Simulation summary

Compound, System, Method, Remark, ¹¹⁵In C_Q [MHz]
a-InGaZnO4 obtained at a quenching rate of 3 K ps⁻¹, "In atom (bonded to 6 O; 3.19 Å from the defect) at interstitial H (charge -1; as H on metal; nearest metals Ga at 1.6 Å, Zn at 1.8 Å, Zn at 2.5 Å, Ga at 2.6 Å and Zn at 2.7 Å)", HSE06 on r²SCAN geometries, "such values missed their lab check, which had only other elements; a learned potential made the glass; usually not the lowest form at this charge", 315